Calculated properties

Q: What does collision-limit rate theory on CCSD(T)//ωB97X-D3(BJ) give for ScCl3 + AlH3 → ScHCl2 + AlH2Cl (gas-phase ligand exchange) (remark: not checked against measurements; no saddle was found, and the real rate may be far lower; the pair may be trapped as a complex)?
A: The log10 of an upper bound on the rate constant in cm³ molecule⁻¹ s⁻¹ (100 °C, high-pressure limit) is -16.5, the log10 of an upper bound on the rate constant in cm³ molecule⁻¹ s⁻¹ (200 °C, high-pressure limit) is -14.6, the log10 of an upper bound on the rate constant in cm³ molecule⁻¹ s⁻¹ (300 °C, high-pressure limit) is -13.4 and the log10 of an upper bound on the rate constant in cm³ molecule⁻¹ s⁻¹ (400 °C, high-pressure limit) is -12.5.

Q: What does HSE06 (relaxed in HSE06) give for fluorine substituting for oxygen in amorphous indium gallium oxide with In:Ga = 1:5 (remark: a learned potential made the glass; not checked against measurements)?
A: The standard deviation over sites of the reaction energy of filling the O vacancy (from ½F2, charge 0 when empty and +1 when filled, Fermi level at the conduction band minimum) is 0.40 eV and the standard deviation over sites of the reaction energy of filling the O vacancy (from ½F2, charge +2 when empty and +1 when filled, Fermi level at the conduction band minimum) is 0.63 eV.

Task: estimate the r²SCAN+rVV10//rev-vdW-DF2 result for the reaction Rh(CH2CHCHCH2)(Cp)* → Rh(Cp)* + CH2CHCHCH2* on Rh(111) (remark: this method puts whole depositions too far uphill; the slab's lower magnetic state isn't used).
Answer: reaction energy (each species adsorbed separately) -0.59 eV

Task: estimate the r²SCAN + defect scattering theory result for the point defect C(Co) in CoSi2 (Fm-3m) (remark: not checked against measurements).
Answer: residual resistivity in the dilute limit 11.4 μΩ cm per at.%

Task: estimate the B2GP-PLYP-D3(BJ)//ωB97X-D3(BJ) result for the gas-phase dissociative electron attachment e⁻ + Ni(OH)(Me-amd) → Ni(OH)⁻ + Me-amd (Me-amd: N,N'-dimethylacetamidinato) (remark: not checked against measurements; a ground state's spin is unsure).
Answer: thermochemical threshold energy at 0 K 3.03 eV

Task: estimate the hybrid DFT (HSE06) result for the point defect v(O) in sinoite (Si2N2O) (minimum-energy configuration at every charge state) (remark: not checked against measurements).
Answer: transition level above the valence band top at a hydrostatic volume change of -1.5% (+2/0) 1.260 eV, transition level above the valence band top at a hydrostatic volume change of +1.5% (+2/0) 1.429 eV, transition level above the valence band top at -2% biaxial strain in the (001) plane (+2/0) 1.155 eV, transition level above the valence band top at +2% biaxial strain in the (001) plane (+2/0) 1.651 eV, transition level above the valence band top at -1% strain under uniaxial stress along [100] (+2/0) 1.288 eV and transition level above the valence band top at +1% strain under uniaxial stress along [100] (+2/0) 1.390 eV

Task: estimate the r²SCAN-D4//ωB97X-D3(BJ) result for the gas-phase dissociative electron attachment e⁻ + YMe2(OH) → YMe2⁻ + OH (remark: not checked against measurements).
Answer: thermochemical threshold energy at 0 K 4.52 eV

Q: What does transition-state theory on PBE0-D3(BJ) give for the gas-phase reaction Si(iPr)4 → SiH(iPr)3 + propene (remark: not checked against measurements)?
A: The log10 of the high-pressure rate constant in s⁻¹ (200 °C) is -25.6, the log10 of the high-pressure rate constant in s⁻¹ (300 °C) is -18.7 and the log10 of the high-pressure rate constant in s⁻¹ (400 °C) is -13.8.

Q: What does CCSD(T)//ωB97X-D3(BJ) give for the gas-phase dissociative ionization e⁻ + PCl2(OiPr) → PCl(OiPr) + Cl⁺ + 2 e⁻ (remark: not checked against measurements)?
A: The thermochemical threshold energy at 0 K is 16.45 eV.

Q: What does HSE06 on r²SCAN geometries give for the APB on (110) in AlAs (F-43m) (laterally shifted from the ideal geometry, p = 2×10²⁰ cm⁻³) (remark: not checked against measurements; the cell has little or no gap)?
A: The fault energy is 883 mJ/m².

Task: estimate the scalar-relativistic r²SCAN result for the arsenic–bromine neutral-atom pair in isolation (putative electronic ground state).
Answer: highest occupied orbital energy (0.25 Å apart) -3.61 eV, highest occupied orbital energy (0.3 Å apart) -3.26 eV, highest occupied orbital energy (0.35 Å apart) -4.23 eV, highest occupied orbital energy (0.4 Å apart) -6.18 eV, highest occupied orbital energy (0.45 Å apart) -3.66 eV and highest occupied orbital energy (0.5 Å apart) -2.95 eV

Q: What does HSE06 on r²SCAN geometries give for an O atom (bonded to 1 In and 2 Ga at 1.84 to 2.11 Å) (the lower in coupling of 2 such) in low-density amorphous InGaZnO4 (4.75 g/cm³) (pristine, quenched model 5) (remark: such values missed their lab check; a learned potential made the glass)?
A: The quadrupole coupling C_Q of ¹⁷O is 5.28 MHz.

Task: estimate the CCSD(T)//ωB97X-D3(BJ) result for dissociative electron capture by gaseous SbOBr to give SbBr + O⁻ (remark: not checked against measurements).
Answer: thermochemical threshold energy at 0 K 3.09 eV

Task: estimate the DFT (r2SCAN) result for an O atom (bonded to 1 In, 1 Ga and 1 Zn; 3.26 Å from the defect) at interstitial H (charge +1; as a hydroxyl; nearest metals Ga at 2.5 Å, In at 2.7 Å, In at 3.0 Å, In at 3.3 Å and Zn at 3.5 Å) in amorphous multicomponent oxide with In, Ga and Zn cations in a mole ratio of 2:1:1 (remark: such values missed their lab check; a learned potential made the glass).
Answer: quadrupole coupling C_Q of ¹⁷O 4.76 MHz and field-gradient asymmetry η 0.52

Task: estimate the dielectric-dependent range-separated hybrid r²SCAN result for P on Se's site in free-standing monolayer WSSe (Janus 2H) (remark: such values missed their lab check).
Answer: transition level above valence band (0/-1) 0.87 eV, transition level below conduction band (0/-1) 1.89 eV and transition level relative to the vacuum level (0/-1) -5.24 eV

Q: What does BEEF-vdW on rescaled rev-vdW-DF2 geometries give for F in place of one Ni atom 4.4 Å below the Ni-terminated δ-Ni2Si(100) surface (axes b < a < c) (remark: the same calculation in rev-vdW-DF2 missed its lab check on pure metals; the clean slab may be magnetic)?
A: The substitution energy (F taken from gaseous HF minus ½ H2, Ni returned to ferromagnetic solid Ni) is 3.19 eV.

Task: estimate the r²SCAN + transition-state theory result for H interstitial in amorphous In-Ga-Zn-O (In:Ga:Zn = 2:3:1) (S4 (174-atom structural model)) (remark: a learned potential made the glass; the activation energy is too high, to judge by measurements).
Answer: log10 of the defect's diffusivity in cm²/s (charge +1, at 100 °C) -19.4, log10 of the defect's diffusivity in cm²/s (charge +1, at 200 °C) -15.7, log10 of the defect's diffusivity in cm²/s (charge +1, at 300 °C) -13.4 and log10 of the defect's diffusivity in cm²/s (charge +1, at 400 °C) -11.6

Task: estimate the PBEsol + harmonic transition-state theory on rescaled r²SCAN geometries and vibrations result for interstitial B diffusion in TiSi (Pnma) (along [010], the fastest diffusion direction, p(B2H6) = p(H2) = 1 bar, assuming a dilute solution and no compound formation) (remark: not checked against measurements).
Answer: log10 of the permeability in atoms/(m s) (100 °C) -13.3 and log10 of the permeability in atoms/(m s) (400 °C) 4.7

Q: What does ωB97M-V//ωB97X-D3(BJ) give for gaseous InMe(SMe) (name: (methanethiolato)(methyl)indium)?
A: The In 5p share of the orbital emptied by vertical ionization is 31 %, the In 5s share of the orbital emptied by vertical ionization is 28 %, the S 3p share of the orbital emptied by vertical ionization is 17 %, the C 2p share of the orbital emptied by vertical ionization is 12 %, the share of the orbital emptied by vertical ionization that lies outside the free atoms' occupied shells is 7 % and the root-mean-square radius of the orbital emptied by vertical ionization is 2.1 Å.

Task: estimate the ωB97M(2)//PBE0-D3(BJ) result for the gas-phase reaction Ru(Me-amd)2(CO)2 → RuH(Me-amd)(CO)2 + CH3NC(CH3)NCH2 (Me-amd: N,N'-dimethylacetamidinate) (remark: not checked against measurements).
Answer: reaction enthalpy at 298 K 205.5 kJ/mol

Q: What does r²SCAN-D4//rev-vdW-DF2 give for the sublimation 1/3 Sn3(Me)6S3(s) → SnC2H6S(g) (molecular crystal, space group P21/c, 8 formula units per primitive cell) (remark: the same calculation in rev-vdW-DF2 missed its lab check on differences between like compounds)?
A: The static sublimation energy (no vibrations) is 216.6 kJ/mol and the sublimation enthalpy at 298 K (estimated as the static energy minus 2RT) is 211.7 kJ/mol.

Q: What does PBEsol on r²SCAN+rVV10 geometries give for a free-standing TiO2(101) thin film (rutile, P42/mnm, 6 cation layers) (2×1 cell of area 50 Å², 2 O on each side replaced one-for-one with NH) (remark: not checked against measurements; sensitive to the arrangement of H)?
A: The magnitude of the difference between its faces' vacuum levels is 0.01 eV.

Task: estimate the r²SCAN-D4//ωB97X-D3(BJ) result for gaseous NbO(OH)2⁻ (singlet, anion of: dihydroxooxoniobium).
Answer: electronic energy of the triplet relative to the singlet 0.30 eV

Task: estimate the vdW-DF2 result for HNMe2 adsorbed on TiN(111), with a full layer of O in the places of the next N, and H on one O in three (coverage 1.08 per nm², reacted: C2H8N (with H from the surface, unbound)) (remark: not checked against measurements; an idealized termination; other products may be lower).
Answer: reactive adsorption energy from the gas (negative if exothermic) -0.94 eV